DFT results

- tetragonal neodymium oxide chloride in P4/nmm: r2SCAN (on a learned potential's structures, which DFT didn't relax again where its forces were small, with any size correction from that potential's own relaxations) activation energy for interstitial copper hopping 0.98 eV
- rhombohedral Sr3YGaO6 in R-3c, ion: Cu, by: interstitial, directions: 1: r2SCAN (on a learned potential's structures, which DFT didn't relax again where its forces were small, with any size correction from that potential's own relaxations) activation energy for interstitial copper hopping 1.13 eV
- sodalite-type C4A3, ion: Cu, by: interstitial, directions: 1: r2SCAN (on a learned potential's structures, which DFT didn't relax again where its forces were small, with any size correction from that potential's own relaxations) activation energy for interstitial copper hopping 1.58 eV
- orthorhombic Ba2ThO4 in Pbam, ion: Cu, by: interstitial, directions: 1: r2SCAN (on a learned potential's structures, which DFT didn't relax again where its forces were small, with any size correction from that potential's own relaxations) activation energy for interstitial copper hopping 1.32 eV
- rhombohedral Lu3Mg2Sb3O14 in R-3m, ion: Cu, by: interstitial, directions: 1: r2SCAN (on a learned potential's structures, which DFT didn't relax again where its forces were small, with any size correction from that potential's own relaxations) activation energy for interstitial copper hopping 1.34 eV
- monoclinic Ca3Zr2Nb2N8 in C2, ion: Cu, by: interstitial, directions: 1: r2SCAN (on a learned potential's structures, which DFT didn't relax again where its forces were small, with any size correction from that potential's own relaxations) activation energy for interstitial copper hopping 2.03 eV
- rhombohedral Ba4PtO6 in R-3c: r2SCAN (on a learned potential's structures, which DFT didn't relax again where its forces were small, with any size correction from that potential's own relaxations) activation energy for interstitial copper hopping 0.88 eV
- pyrochlore Y2Ti2O7 in Fd-3m, ion: Cu, by: interstitial, directions: 1: r2SCAN (on a learned potential's structures, which DFT didn't relax again where its forces were small, with any size correction from that potential's own relaxations) activation energy for interstitial copper hopping 1.19 eV
- hexagonal barium tetragermanate in P-6c2, ion: Cu, by: interstitial, directions: 1: r2SCAN (on a learned potential's structures, which DFT didn't relax again where its forces were small, with any size correction from that potential's own relaxations) activation energy for interstitial copper hopping 1.27 eV